- (10-16) twin boundary in WC-type TaN: PBEsol (remark: not checked against measurements) grain boundary formation energy 2.688 J/m²
- non-crystalline SiO₂ with 4.1 surface OH groups per square nanometer, reaction O-H* + Ta(NMe2)5 → O-Ta(NMe2)4* + HNMe2 (Ta(NMe2)5 = pentakis(dimethylamido)tantalum), surface cell area 1.45 nm², p = 10 Pa: transition-state theory on rev-vdW-DF2//r2SCAN+rVV10 (remark: this method missed its lab check on sticking probabilities; a lower path may exist; one patch of a glass that a learned potential made; the slab has a lower form) log10(k/s⁻¹) from the adsorbed state at 250 °C 13.0, log10(k_rev/s⁻¹) at 250 °C 10.6, base-10 logarithm of the reactive sticking coefficient, 250 °C 0.0